Simulation summary

At the PBEsol with spin-orbit coupling level, an SnS-type monolayer of SnS (at +2% biaxial strain, relaxed from a polar start) (remark: not checked against measurements) shows a valence band maximum relative to the vacuum above (at 0.79 of the way from Γ to X) of -4.647 eV and a conduction band minimum relative to the vacuum above (at 0.80 of the way from Γ to X) of -3.372 eV. At the DFT-PBEsol level, B2 LuIr (Pm-3m) (r2SCAN structure) shows a ρ₀ × λ, isotropic constant electron mean free path of 18.7 ×10⁻¹⁶ Ω m². At the DFT-r2SCAN level, migration of the Cu interstitial in 3C-silicon carbide (path: the lowest for long-range travel, charge +1) (remark: not checked against measurements) shows an E_m(ΔV/V_0 = -1.5%, hydrostatic strain) of 1.746 eV, an E_m(ΔV/V_0 = +1.5%, hydrostatic strain) of 1.665 eV, an activation energy for migration in the most favorable orientation, (001) biaxial strain of -2% of 1.770 eV, an activation energy for migration in the most favorable orientation, (001) biaxial strain of +2% of 1.621 eV, a migration energy at -1% strain under uniaxial stress along [110], most favorable orientation of 1.688 eV and a migration energy at +1% strain under uniaxial stress along [110], most favorable orientation of 1.655 eV. At the RPBE on r2SCAN geometries level, Si on Pt's site at the top of the slip by 1/6[11-2] on (111) in Pt (Fm-3m) (remark: not checked against measurements) shows a segregation energy at the site closest to the fault plane (negative = bound) of -0.086 eV.